{"compound": "zinc-blende GaSb", "space_group": "F-43m", "system": "Ge on Ga's site, charge +1", "method": "DFT-r2SCAN", "d(Ge–Sb) for the 4 closest Sb atoms [Å]": 2.68, "Ge–Sb bond-stretching stiffness for each of the 4 Sb atoms closest to Ge [eV/Å²]": 5.2}